NiPSe3 (C2/m), +1.2% biaxial strain in the (001) plane by rVV10 (remark: not the ground state) → magnetic moment 0.34 μB per atom
Pt7Ni2 (P-31m), at 7.5 GPa by HSEsol → magnetic moment 0.48 μB per atom
TiPt2Se4Te2 (P-3m1), +1% uniaxial strain along [11-20] by v2-sregTM → magnetic moment 0.03 μB per atom
VCoSb (F-43m), at 2.5 GPa by MS-PBEl → magnetic moment 0.33 μB per atom; vs measured: VCoSb (C1b, F-43m) at ambient pressure: saturation moment per atom 0.06 μB (annealed at 850 C, weak itinerant ferromagnet, static magnetization)
SrMn2P2 (P-3m1) by MVS → magnetic moment 1.13 μB per atom
FeBe3 intermetallic (P4/mmm) by rev-vdW-DF2 (remark: not the ground state) → magnetic moment 0.00 μB per atom
Gd3AlC (gadolinium aluminum carbide) (Pm-3m) by HSE → magnetic moment 4.24 μB per atom
NiNb2O6 (C2/m) by WC → magnetic moment 0.22 μB per atom
Mn5Fe3N2 (manganese iron nitride) (I4/mmm) by r²SCAN → magnetic moment 2.52 μB per atom
CaMo2O4 (I41/amd), +3.6% uniaxial strain along [100], other dimensions held by SOGGA11 → magnetic moment 0.00 μB per atom
Mn3Al2Sn intermetallic (P-3m1) by SCAN → magnetic moment 1.61 μB per atom
full-Heusler ScCo2Sn, +3% equibiaxial strain in (001), other strain components zero by r²SCAN → magnetic moment 0.35 μB per atom; vs measured: unstrained ScCo2Sn (Fm-3m): saturation moment per atom 0.255 μB (at 4.2 or 5 K)
Ruddlesden-Popper Sr3Fe2O6 (I4/mmm), +1.5% shear strain between [001] and [110] by HISS (remark: not the ground state) → magnetic moment 0.91 μB per atom
L21 Co2FeSi, ε_biax = +0.75% in the (001) plane by r2SCAN+SOC → magnetic moment 1.50 μB per atom; vs measured: unstrained Co2FeSi (L2_1, Fm-3m): saturation moment per atom 1.5 μB (5 K, bulk, prepared at 1000 C)
NbCo2Ti intermetallic (Fm-3m) by LAK → magnetic moment 0.76 μB per atom
MnAu intermetallic (P4/mmm) by WC → magnetic moment 0.00 μB per atom